DFT results

| compound | symmetry | case | theory | remark | result | experiment |
|---|---|---|---|---|---|---|
| K$_{6}$Mg$_{3}$H$_{4}$F$_{8}$ | I-4m2 | carriers: holes | hybrid DFT (HSE06) | or more | hole mass in HSE06, in the heaviest direction 50 mₑ | - |
| ordered Sc$_{0.25}$Al$_{0.75}$N | Pmn2$_{1}$ | - | DFT (PBEsol) | - | magnetic moment 0.00 μB per atom | - |
| Ta$_{3}$C$_{2}$ (tantalum carbide) | R-3m | - | r2SCAN+rVV10 | - | width of the hyperbolic range of photon energy 0.00 eV; chroma C* 4; lightness L* 78; redness a* 1; yellowness b* 3; least plasma energy over polarisations 4.58 eV | - |
| IrSiP | Pmn21 | - | DFT (r2SCAN) | without spin-orbit coupling | theoretical band gap 0.07 eV | - |
| TaB | Pnma | - | DFT (r2SCAN) | - | density 14.16 g/cm³; energy above competing phases -65 meV/atom; cohesive energy 7.95 eV/atom; states at Fermi level 0.18 per eV per atom | TaB (Cmcm): density = 14.28 g/cm³ |
| La$_{4}$GaTe$_{3}$ (lanthanum gallium telluride) | P2/c | - | r2SCAN, for the best-conducting or the mean polarisation | above a zero of ε1 at 0.62 eV that is too damped to count | energy of the lowest plasmon for the best-conducting or the mean polarisation 10.68 eV | - |
| CsInTe$_{2}$ (cesium indium telluride) | I4/mcm | temperature: 300 | hybrid DFT (HSE06) | - | lattice thermal conductivity along c at 300 K by the Boltzmann equation in HSE06 1.75 W/(m K) | - |
| ScZr$_{4}$NbN$_{6}$ (scandium zirconium niobium nitride) | C2/m | - | DFT (PBEsol) | - | magnetic moment 0.00 μB per atom | - |